Calculated properties

We ran HSE on a C atom (bonded to 1 C at 1.50 Å and 3 Si at 1.92 to 1.98 Å; bonded to the added C; 1.4 Å into the 4H-SiC from the interface) at C on Si's site (charge +1; spin moment 1 μB; 2.3 Å into the 4H-SiC from the interface) in a stack of SiO2 on 4H-SiC(1-100) (remark: one small model of the interface) and found that its IAO atomic charge of carbon in the electronic ground state is -0.77 e.